DFT results

Crystal  System  Functional  Remark  C_Q (e²qQ/h) of ²H [MHz]  Electric field gradient asymmetry parameter
amorphous InGaZnO4 of low density (4.75 g/cm³)  H atom (of a hydroxyl; nearest O at 0.976 and 2.03 Å; its O has Ga at 2.04 Å (which has 5 O), In at 2.26 Å (5 O), In at 2.42 Å (6 O)) at interstitial H (charge +1; as a hydroxyl; nearest metals Ga at 2.5 Å, In at 2.8 Å, In at 2.9 Å, In at 3.0 Å and In at 3.0 Å)  HSE06 on r2SCAN geometries  such values missed their lab check, which had only other elements; a learned potential made the glass; includes a lasting rearrangement of the glass  0.264  0.03